Calculated properties

When HfV2Al4 (I4/mmm, No. 139) is calculated with r2SCAN, the root-mean-square band velocity at EF is 3.16 10⁵ m/s, the ħω_p,a is 2.16 eV, the plasma frequency ωp along b is 2.16 eV and the ħω_p,c is 1.42 eV.

We ran r2SCAN on NdMn4Al8 (I4/mmm, No. 139) and found that its root-mean-square band velocity at EF is 3.46 10⁵ m/s.

We ran r2SCAN on Fe3Co4Ge2 (P-3m1, No. 164) and found that its root-mean-square band velocity at EF is 4.69 10⁵ m/s, its ħω_p,a is 5.79 eV, its plasma frequency ωp along b is 5.79 eV and its ħω_p,c is 5.11 eV.

We ran r2SCAN on Rh3Cu5 (R-3m, No. 166) and found that its root-mean-square band velocity at EF is 3.96 10⁵ m/s, its ħω_p,a is 5.39 eV, its plasma frequency ωp along b is 5.39 eV and its ħω_p,c is 4.82 eV.

When AgAl5 (P-3m1) is calculated with r2SCAN, the root-mean-square band velocity at EF is 11.27 10⁵ m/s, the ħω_p,a is 9.08 eV, the plasma frequency ωp along b is 9.08 eV and the ħω_p,c is 7.66 eV.

When MnIr5 (P2/m, No. 10) is calculated with r2SCAN, the root-mean-square band velocity at EF is 4.69 10⁵ m/s, the ħω_p,a is 5.90 eV, the plasma frequency ωp along b is 6.50 eV and the ħω_p,c is 3.67 eV.

We ran r2SCAN on LuMn6Al6 (Imm2, No. 44) and found that its root-mean-square band velocity at EF is 2.03 10⁵ m/s.

When Fe3Co4Ga (P4/mmm) is calculated with r2SCAN, the root-mean-square band velocity at EF is 9.09 10⁵ m/s, the ħω_p,a is 5.54 eV, the plasma frequency ωp along b is 5.54 eV and the ħω_p,c is 5.90 eV.

When Cu2HfGa (P63/mmc, No. 194) is calculated with r2SCAN, the root-mean-square band velocity at EF is 4.91 10⁵ m/s, the ħω_p,a is 4.12 eV, the plasma frequency ωp along b is 4.12 eV and the ħω_p,c is 3.77 eV.

When Cu2HfSn (P63/mmc, No. 194) is calculated with r2SCAN, the root-mean-square band velocity at EF is 5.42 10⁵ m/s, the ħω_p,a is 3.02 eV, the plasma frequency ωp along b is 3.02 eV and the ħω_p,c is 2.91 eV.

We ran r2SCAN on HfMo2Al4 (I4/mmm, No. 139) and found that its root-mean-square band velocity at EF is 3.98 10⁵ m/s, its ħω_p,a is 3.18 eV, its plasma frequency ωp along b is 3.18 eV and its ħω_p,c is 3.50 eV.

We ran r2SCAN on YCo9Si4 (I4/mcm) and found that its root-mean-square band velocity at EF is 3.05 10⁵ m/s, its ħω_p,a is 2.28 eV, its plasma frequency ωp along b is 2.28 eV and its ħω_p,c is 2.71 eV.

When ScNi2Ga (P63/mmc) is calculated with r2SCAN, the root-mean-square band velocity at EF is 4.19 10⁵ m/s, the ħω_p,a is 5.24 eV, the plasma frequency ωp along b is 5.24 eV and the ħω_p,c is 3.98 eV.

When TaNbAl6 (P4/mmm, No. 123) is calculated with r2SCAN, the root-mean-square band velocity at EF is 3.28 10⁵ m/s, the ħω_p,a is 1.64 eV, the plasma frequency ωp along b is 1.64 eV and the ħω_p,c is 1.83 eV.

When Rh4GaSi3 (Pm, No. 6) is calculated with r2SCAN, the root-mean-square band velocity at EF is 3.43 10⁵ m/s, the ħω_p,a is 2.11 eV, the plasma frequency ωp along b is 3.46 eV and the ħω_p,c is 2.51 eV.

We ran r2SCAN on FeCu3Al4 (P4/mmm, No. 123) and found that its root-mean-square band velocity at EF is 7.55 10⁵ m/s, its ħω_p,a is 5.53 eV, its plasma frequency ωp along b is 5.53 eV and its ħω_p,c is 2.41 eV.

We ran r2SCAN on MnGaAl (Amm2) and found that its root-mean-square band velocity at EF is 3.74 10⁵ m/s, its ħω_p,a is 1.97 eV, its plasma frequency ωp along b is 3.27 eV and its ħω_p,c is 3.88 eV.

We ran r2SCAN on ScCu5 (F-43m, No. 216) and found that its root-mean-square band velocity at EF is 3.72 10⁵ m/s, its ħω_p,a is 4.09 eV, its plasma frequency ωp along b is 4.09 eV and its ħω_p,c is 4.09 eV.

We ran r2SCAN on BaCo2Si2 (I4/mmm, No. 139) and found that its root-mean-square band velocity at EF is 4.72 10⁵ m/s, its ħω_p,a is 2.70 eV, its plasma frequency ωp along b is 2.70 eV and its ħω_p,c is 3.58 eV.

We ran r2SCAN on Ni5Ge3 (C2/c) and found that its root-mean-square band velocity at EF is 3.17 10⁵ m/s, its ħω_p,a is 3.20 eV, its plasma frequency ωp along b is 3.65 eV and its ħω_p,c is 3.47 eV.

When GdCu3Al2 (Cmmm, No. 65) is calculated with r2SCAN, the root-mean-square band velocity at EF is 6.18 10⁵ m/s, the ħω_p,a is 5.02 eV, the plasma frequency ωp along b is 4.77 eV and the ħω_p,c is 5.15 eV.

We ran r2SCAN on Fe2Co5Ni5 (C2/m, No. 12) and found that its root-mean-square band velocity at EF is 4.88 10⁵ m/s, its ħω_p,a is 5.94 eV, its plasma frequency ωp along b is 6.33 eV and its ħω_p,c is 5.67 eV.

We ran r2SCAN on HfCoGa (P-62m) and found that its root-mean-square band velocity at EF is 2.60 10⁵ m/s, its ħω_p,a is 2.20 eV, its plasma frequency ωp along b is 2.20 eV and its ħω_p,c is 3.26 eV.

When FeCo4Al3 (Im-3m) is calculated with r2SCAN, the root-mean-square band velocity at EF is 3.33 10⁵ m/s, the ħω_p,a is 3.15 eV, the plasma frequency ωp along b is 3.15 eV and the ħω_p,c is 3.15 eV.